Computed values

Crystal  Space group  System  Functional  Shortest Pd–As separation, defect charge -2 [Å]  Pd displacement from the ideal lattice site, charge state -2 [Å]  Shortest Pd–As separation, defect charge -3 [Å]  Pd displacement from the ideal lattice site, charge state -3 [Å]
InAl3As4  P-43m, cubic  Pd incorporated on the In sublattice, ordered phase of the alloy  HSE  2.47  0.01  2.45  0.01